Calculated properties

crystal; functional; remark; reaction energy with each species adsorbed separately [eV]
reaction RuO(EtCp)* → Ru(EtCp)* + O* on Ru(10-11); RPBE//rev-vdW-DF2; this method puts whole depositions too far uphill; -0.54